Within PW91, Cl_N (next to 4 Hf and 2 Ti) in Hf2ZrTiN4 in Pmmm, no. 47 (1 in 16) is found to have a density of states within about 0.4 eV of the Fermi level of 0.344 states/eV per atom.

Sn_Zn (site 6 of 7) in Ag3Zn7 in P3m1, no. 156 (14.3% Sn) was studied in PBE (remark: doubtful), where its density of states within about 0.4 eV of the Fermi level equals 0.275 states/eV per atom.